DFT results

Calculations on a single gas-phase pair of neutral Br and Cs atoms (lowest electronic state found, relative to the separate atoms) with scalar-relativistic LDA (remark: not checked against measurements) yield an interaction energy (0.3 Å apart) of 11115.1 eV, an interaction energy (0.35 Å apart) of 7578.5 eV, an interaction energy (0.4 Å apart) of 5221.9 eV, an interaction energy (0.45 Å apart) of 3696.0 eV, an interaction energy (0.5 Å apart) of 2713.4 eV and an interaction energy (0.6 Å apart) of 1571.2 eV.
With scalar-relativistic LDA, we obtain for a single gas-phase pair of neutral S and Mo atoms (lowest electronic state found, relative to the separate atoms) (remark: not checked against measurements) an interaction energy (1.8 Å apart) of -3.567 eV and an interaction energy (2 Å apart) of -5.017 eV.
With scalar-relativistic r2SCAN, we obtain for a single gas-phase pair of neutral Y and Sb atoms (lowest electronic state found, relative to the separate atoms) (remark: not checked against measurements) an interaction energy (0.3 Å apart) of 11591.6 eV, an interaction energy (0.35 Å apart) of 7957.7 eV, an interaction energy (0.4 Å apart) of 5481.4 eV, an interaction energy (0.45 Å apart) of 3899.2 eV, an interaction energy (0.5 Å apart) of 2876.3 eV and an interaction energy (0.6 Å apart) of 1669.3 eV.
Calculations on a single gas-phase pair of neutral Zr and Lu atoms (lowest electronic state found, relative to the separate atoms) with scalar-relativistic MP2 (remark: not checked against measurements; less sure, as one determinant describes the pair poorly) yield an interaction energy (2 Å apart) of -0.086 eV and an interaction energy (2.2 Å apart) of -0.741 eV.
With scalar-relativistic LDA, we obtain for a single gas-phase pair of neutral B and Na atoms (lowest electronic state found, relative to the separate atoms) (remark: not checked against measurements) an interaction energy (0.25 Å apart) of 881.2 eV, an interaction energy (0.3 Å apart) of 623.5 eV, an interaction energy (0.35 Å apart) of 451.2 eV, an interaction energy (0.4 Å apart) of 328.5 eV, an interaction energy (0.45 Å apart) of 240.5 eV and an interaction energy (0.5 Å apart) of 177.4 eV.
With scalar-relativistic Hartree-Fock, we obtain for a single gas-phase pair of neutral B and Ne atoms (lowest electronic state found, relative to the separate atoms) (remark: not checked against measurements) an interaction energy (0.05 Å apart) of 10372.4 eV, an interaction energy (0.07 Å apart) of 6651.9 eV, an interaction energy (0.1 Å apart) of 3995.5 eV, an interaction energy (0.125 Å apart) of 2817.1 eV, an interaction energy (0.15 Å apart) of 2070.9 eV and an interaction energy (0.2 Å apart) of 1223.1 eV.
Calculations on a single gas-phase pair of neutral Os and Pt atoms (lowest electronic state found, relative to the separate atoms) with scalar-relativistic MP2 (remark: not checked against measurements; lacks spin-orbit coupling, which matters here; far from CCSD(T), as second order isn't enough) yield an interaction energy (1.6 Å apart) of 11.85 eV.
With scalar-relativistic ωB97M-V, we obtain for a single gas-phase pair of neutral S and Y atoms (lowest electronic state found, relative to the separate atoms) (remark: not checked against measurements) an interaction energy (0.5 Å apart) of 1203.7 eV, an interaction energy (0.6 Å apart) of 684.4 eV, an interaction energy (0.7 Å apart) of 425.9 eV, an interaction energy (0.8 Å apart) of 278.8 eV, an interaction energy (0.9 Å apart) of 184.2 eV and an interaction energy (1 Å apart) of 120.7 eV.
Calculations on a single gas-phase pair of neutral H and Mg atoms (lowest electronic state found, relative to the separate atoms) with scalar-relativistic CCSD(T) (remark: not checked against measurements) yield an interaction energy (1.2 Å apart) of 1.041 eV, an interaction energy (1.3 Å apart) of -0.006 eV and an interaction energy (1.4 Å apart) of -0.670 eV.
Calculations on an isolated pair of neutral Mn and Lu atoms (lowest electronic state found, relative to the separate atoms) with scalar-relativistic CCSD(T) (remark: not checked against measurements) yield an interaction energy (1.1 Å apart) of 72.07 eV, an interaction energy (1.2 Å apart) of 43.82 eV, an interaction energy (1.3 Å apart) of 26.79 eV, an interaction energy (1.4 Å apart) of 16.62 eV, an interaction energy (1.5 Å apart) of 10.78 eV and an interaction energy (2 Å apart) of 1.517 eV.
With scalar-relativistic r2SCAN, we obtain for a single gas-phase pair of neutral K and Fe atoms (lowest electronic state found, relative to the separate atoms) (remark: not checked against measurements) an interaction energy (0.2 Å apart) of 9368.4 eV, an interaction energy (0.25 Å apart) of 5847.4 eV, an interaction energy (0.3 Å apart) of 3796.3 eV, an interaction energy (0.35 Å apart) of 2542.4 eV, an interaction energy (0.4 Å apart) of 1767.3 eV and an interaction energy (0.45 Å apart) of 1275.8 eV.
With scalar-relativistic MP2, we obtain for an isolated pair of neutral Al and Nb atoms (lowest electronic state found, relative to the separate atoms) (remark: not checked against measurements) an interaction energy (0.8 Å apart) of 232.0 eV, an interaction energy (0.9 Å apart) of 155.7 eV, an interaction energy (1 Å apart) of 104.2 eV, an interaction energy (1.1 Å apart) of 67.87 eV, an interaction energy (1.2 Å apart) of 43.84 eV and an interaction energy (1.3 Å apart) of 28.35 eV.